First-principles data

We ran r2SCAN on the (021) face of B33 HfPt (terminated by Pt over Hf) and found that its E$_{vac}$ − E$_F$ is 3.68 eV.
When indium at the cadmium position in cubic Cd3 Hg1 S4 in P-43m (growth conditions most conducive to defect formation) is calculated with r2SCAN+rVV10 with HSE06 band edges, the defect formation energy at the valence band maximum (q = +1) is -1.15 eV and the defect formation energy at the valence band maximum (q = 0) is 0.50 eV.
We ran r2SCAN on the (100) face of cubic In2 O1 Sc6 in Fm-3m (terminated by Sc$_4$O over Sc$_2$In$_2$) and found that its E$_{vac}$ − E$_F$ is 3.32 eV.
When Cl on O's site in scheelite-type BaMoO4 in I41/a is calculated with r2SCAN with HSE06 band edges, the unpaired electron count at charge +1 is 0.00 and the unpaired electron count at charge 0 is 1.
When oxygen diffusion via vacancies in β-Ga$_2$O$_3$ (+2 charge state) is calculated with CCSD(T) embedded in RPA+ (remark: not checked against measurements), the activation barrier for one jump of 2.81 Å (third-shortest jump length) is 2.09 eV.
When Mg on Ru's site in LiMg2RuH7 in P63/mmc is calculated with HSE06, the transition level ε(2+/0) measured from the VBM is 2.68 eV and the transition level ε(2+/0) measured down from the CBM is 1.86 eV.
We ran r2SCAN with HSE06 band edges on hydrogen at an interstitial site in monoclinic O15 Pd5 Sr6 in C2 and found that its unpaired electron count at charge +1 is 0.00, its unpaired electron count at charge 0 is 1 and its unpaired electron count at charge -1 is 0.00.
We ran r2SCAN with HSE06 band edges on the cadmium vacancy in tetragonal Cd2 Ge1 P4 Sn1 in I-4 (Wyckoff position 2c at (0, 0.5, 0.25), growth conditions giving the defect its lowest formation energy) (remark: further charges may be stable) and found that its formation energy for E$_F$ in the middle of the band gap is 1.97 eV.
When oxygen at the phosphorus position in orthorhombic Fe2 Mo1 P12 in Pbcn (Wyckoff 8d, x = 0.09, y = 0.44, z = 0.36) is calculated with HSE06, the transition level ε(+/0) measured from the VBM is 0.50 eV and the transition level ε(+/0) measured down from the CBM is 0.14 eV.
We ran r2SCAN with HSE06 band edges on P vacancy in AlSiP3 in Pnma (site 8d at 0.11 0.06 0.61) and found that its ZPL energy for hole capture by the 0 charge state is 0.54 eV, its structural relaxation energy after a defect of charge 0 captures a hole is 0.30 eV, its average phonon energy ⟨ħω⟩ for hole trapping at a defect of charge 0 is 32 meV, its lower limit of the Huang-Rhys parameter for hole capture at q = 0 is 9.3 and its classical activation barrier to radiationless hole capture at a centre of charge 0 is 0.05 eV.
When the (01-18) face of rhombohedral Hg1 Mg1 Se2 in R3m (terminated by HgSe (out of Hg1 Mg1 Se2) over Hg1 Mg1 Se2, from the bulk band edges) is calculated with r2SCAN+rVV10, the ionization potential (IP) is 6.00 eV.
When the (110) surface of Sr3In2P4 in Pnnm (ending in P over In, Sr and P, from the bulk band edges) is calculated with r2SCAN+rVV10, the CBM depth below vacuum is 3.41 eV.